| Compound | Symmetry | Case | Theory | Remark | Result |
|---|---|---|---|---|---|
| WPI | P-6m2 | - | DFT-LDA | - | density of states at the Fermi level 0.491 states/eV per atom |
| RuBN$_2$ | P$\bar{6}$m2 | - | DFT-LDA | doubtful: it relaxed to a cell whose proportions differ from the given one's by over 8% | density of states at the Fermi level 0.396 states/eV per atom; mean Fermi velocity 4.290 10⁵ m/s |
| rock-salt TiN | Fm$\bar{3}$m | - | GGA-PBE | - | density of states at the Fermi level 0.399 states/eV per atom; mean Fermi velocity 7.462 10⁵ m/s |
| titanium niobium germanide (TiNbGe$_2$) | Amm2 | biaxially strained by +1.5% in the (100) plane | GGA-PBEsol | - | density of states at the Fermi level 0.563 states/eV per atom; mean Fermi velocity 4.841 10⁵ m/s; energy relative to the unstrained cell 4.767 meV/atom; mean in-plane stress, positive in tension 2.886 GPa |
| lutetium selenide (LuSe) | P6$_3$/mmc | - | r²SCAN | - | density of states at the Fermi level 0.685 states/eV per atom; mean Fermi velocity 4.427 10⁵ m/s |
| molybdenum rhenium telluride (MoReTe$_4$) | P$\bar{6}$m2 | - | r²SCAN | - | density of states at the Fermi level 0.360 states/eV per atom; spin polarisation near the Fermi level 81.30 %; largest spin moment on one atom 0.849 μB |
| Ta$_6$BSi$_2$ | P$\bar{6}$2m | - | r²SCAN | - | density of states at the Fermi level 0.891 states/eV per atom |
| Pd$_3$PtGe$_2$Ga$_2$ | Pm | - | r²SCAN | - | density of states at the Fermi level 0.243 states/eV per atom |
| titanium molybdenum nitride (TiMoN$_2$) | P4/mmm | - | GGA-PBEsol | - | density of states at the Fermi level 0.550 states/eV per atom; mean Fermi velocity 5.642 10⁵ m/s |
| zirconium lead sulfide (ZrPbS) | P4/nmm | - | GGA-PBE | - | density of states at the Fermi level 0.359 states/eV per atom |
| TiMo intermetallic | Cmmm | under 12 GPa pressure | DFT-LDA | - | density of states at the Fermi level 0.959 states/eV per atom; mean Fermi velocity 5.427 10⁵ m/s |
| ordered W$_{0.5}$Mo$_{0.5}$N | P3m1 | - | LAK | - | density of states at the Fermi level 0.306 states/eV per atom |